First-principles data

Formula; System; Theory; Remark; E_act (adsorbed reactants → TS) [eV]; Saddle-point energy relative to the reactant asymptote [eV]; Back-reaction barrier from the surface-bound products [eV]
amorphous SiO2 with 4.1 OH per nm²; "reaction (O)2Si(OEt)2* + H2O → (O)2Si(OH)(OEt)* + EtOH (co-reactant's ligand exchange; following O-H* + Si(OEt)4 → O-Si(OEt)3* + EtOH and then O-H* + O-Si(OEt)3* → (O)2Si(OEt)2* + EtOH; the grafted Si is bonded to two O of the surface), 1.45 nm² cell"; rev-vdW-DF2//r2SCAN+rVV10; "r2SCAN+rVV10 missed its lab check on barriers; one patch of a glass that a learned potential made"; 1.14; 0.67; 1.10